We ran DFT (r2SCAN) on amorphous Zr0.9Ge0.05Hf0.05O2 (remark: a learned potential made the glass) and found that its static relative permittivity is 23.0.
When amorphous In0.59Sn0.26Si0.08Ga0.07O1.67 is calculated with DFT (r2SCAN) (remark: a learned potential made the glass), the static relative permittivity is 14.2.
When amorphous Zr38La26Si20Hf16 oxynitride with 50% N is calculated with DFT (r2SCAN) (remark: a learned potential made the glass), the static relative permittivity is 23.7.
We ran DFT (r2SCAN) on amorphous Ti0.21Ge0.06La0.05Te0.68O1.975 (remark: a learned potential made the glass) and found that its static relative permittivity is 22.1.
When amorphous Zr0.86Al0.14O1.93 is calculated with DFT (r2SCAN) (remark: a learned potential made the glass), the static relative permittivity is 21.1.
We ran DFT (r2SCAN) on amorphous Sb45Se55 (remark: a learned potential made the glass) and found that its static relative permittivity is 25.5.
When amorphous Si0.52Al0.37Ca0.11O1.705 is calculated with DFT (r2SCAN) (remark: a learned potential made the glass), the static relative permittivity is 6.19.
We ran DFT (r2SCAN) on amorphous Zn0.45In0.39Ga0.16O1.28 (remark: a learned potential made the glass) and found that its static relative permittivity is 16.0.
When amorphous Ti0.61Nb0.16Ta0.05Te0.18O2.105 is calculated with DFT (r2SCAN) (remark: a learned potential made the glass), the static relative permittivity is 25.4.
We ran DFT (r2SCAN) on amorphous Al0.7Hf0.23Nb0.07O1.685 (remark: a learned potential made the glass) and found that its static relative permittivity is 12.1.
We ran DFT (r2SCAN) on amorphous Se0.75Si0.25 (remark: a learned potential made the glass) and found that its static relative permittivity is 5.85.
When amorphous Si0.76Ge0.17Zn0.07O1.93 is calculated with DFT (r2SCAN) (remark: a learned potential made the glass), the static relative permittivity is 4.74.
We ran DFT (r2SCAN) on amorphous B0.66P0.19Si0.15O1.765 (remark: a learned potential made the glass) and found that its static relative permittivity is 3.87.
We ran DFT (r2SCAN) on amorphous Zr0.54Al0.46O1.77 (remark: a learned potential made the glass) and found that its static relative permittivity is 16.6.
When amorphous Hf0.59Sc0.25Lu0.16O1.795 is calculated with DFT (r2SCAN) (remark: a learned potential made the glass), the static relative permittivity is 17.4.
When amorphous Hf93Y7 oxide is calculated with DFT (r2SCAN) (remark: a learned potential made the glass), the static relative permittivity is 19.8.
When amorphous B0.7Si0.3O1.65 is calculated with DFT (r2SCAN) (remark: a learned potential made the glass), the static relative permittivity is 3.44.
When amorphous Sn0.36In0.28Zn0.18Zr0.18O1.68 is calculated with DFT (r2SCAN) (remark: a learned potential made the glass), the static relative permittivity is 15.2.
We ran DFT (r2SCAN) on amorphous Se67Si33 (remark: a learned potential made the glass) and found that its static relative permittivity is 5.82.
When amorphous Zr41Hf32Al27 oxynitride with 17% N is calculated with DFT (r2SCAN) (remark: a learned potential made the glass), the static relative permittivity is 21.3.
We ran DFT (r2SCAN) on amorphous Ge36S31Sn14Te19 (remark: a learned potential made the glass) and found that its static relative permittivity is 28.3.
We ran DFT (r2SCAN) on amorphous Al0.71Hf0.29O1.645 (remark: a learned potential made the glass) and found that its static relative permittivity is 12.3.
When amorphous Si0.71Mg0.29O1.71 is calculated with DFT (r2SCAN) (remark: a learned potential made the glass), the static relative permittivity is 5.50.
We ran DFT (r2SCAN) on amorphous In0.39Zn0.36Sn0.25O1.45 (remark: a learned potential made the glass) and found that its static relative permittivity is 16.2.